{"formula": "cubic LaIr", "sg": "No. 221", "xc": "GGA-PBE", "volumetric mass density [g/cm^3]": 11.82, "energy of cohesion [eV/atom]": 6.34, "density of states at the Fermi level [per eV per atom]": 0.50}
{"formula": "monoclinic CaAlSiN₃ (CASN)", "sg": "No. 9", "observed": "CaAlSiN3 (Cmc21): optical gap 5.3 eV (powder, absorption edge, approximate, diffuse reflection)", "xc": "r²SCAN", "theoretical band gap Eg [eV]": 3.8}
{"formula": "TiN (4 nm) with Al + S at the Σ5(210) GBs", "xc": "Our DFT code (PBE) with saddles", "log₁₀ of the lifetime τ in hours": 4.03, "Cu solution energy [eV]": 0.924, "Em(Cu) [eV]": 0.895, "grain-boundary energy γGB [J/m^2]": -0.688}
{"formula": "ZrN on 1.8 nm HfO2 and 0.7 nm SiO2, cap plane with 1 Sc, oxygen plane with 3 vacant, contact plane with 4 vacant", "xc": "Our DFT code (PBE)", "gate voltage at threshold [V]": 0.0661, "log₁₀ of the gate dielectric leakage [A/cm²]": -2.87, "metal gate EWF [eV]": 4.27, "separation work [J/m^2]": 7.88}
{"formula": "hexagonal HoPtIn", "sg": "No. 189", "xc": "r²SCAN", "ΔHf [eV/atom]": -1.1}
{"formula": "orthorhombic CsRbBa₂F₆", "sg": "No. 63", "xc": "r²SCAN", "ΔHf [eV/atom]": -3.6}
{"formula": "MgHgSb", "sg": "Pnma", "case": "no spin", "xc": "r²SCAN", "atomic volume [Å³/atom]": 26}
{"formula": "orthorhombic HfNb₂B₄", "sg": "No. 71", "xc": "r²SCAN", "atomic volume [Å³/atom]": 11}
{"formula": "tetragonal CsMgP", "sg": "No. 129", "case": "(001) slab", "xc": "r²SCAN+rVV10", "specific surface energy [J/m^2]": 0.2}
{"formula": "tetragonal NaTl₂YCl₆", "sg": "No. 87", "xc": "HSE06", "theoretical minimum vertical gap between the valence and conduction bands [eV]": 5.22}
{"formula": "Au on Pd(100) at −2% strain, at 290 K and 0.003 ML/s", "xc": "VASP (PBE)", "terrace diffusion barrier Ed [eV]": 0.552, "Ea for step descent [eV]": 0.488, "common logarithm of the number of islands per square centimeter": 12.43, "fraction of the seed layer still exposed at 1 ML [%]": 2.67, "fraction of atoms incorporated into the seed layer by exchange [%]": 0.0}
{"formula": "monoclinic AcAlN₂", "sg": "No. 14", "xc": "r²SCAN+rVV10", "atomic volume [Å³/atom]": 16}
{"formula": "hexagonal Cs₃Sc₂I₉", "sg": "No. 194", "xc": "HSE06", "theoretical band gap Eg [eV]": 3.0}
{"formula": "hexagonal AgRhO₂", "sg": "No. 194", "xc": "HSE06", "theoretical minimum vertical gap between the valence and conduction bands [eV]": 2.47}
{"formula": "monoclinic Cs₂SiTeSe₂", "sg": "No. 12", "xc": "r²SCAN", "atomic volume [Å³/atom]": 40}
{"formula": "cubic K₂SiCl₆", "sg": "No. 225", "xc": "evGW0 from r²SCAN", "minimum vertical QP gap in eigenvalue-only self-consistent GW with fixed W (evGW0) [eV]": 6.51}